glassy Si₀.₃₃₃₃O₀.₆₆₆₇, As dopant on an O site, mean over sites by DFT-HSE06 (remark: this method missed its lab check; a learned potential made the glass; HSE06 spreads holes too much in silica) → ε_vert(-1→0) − E_VBM 4.07 eV, Ec − E_vert(-1→0) 3.42 eV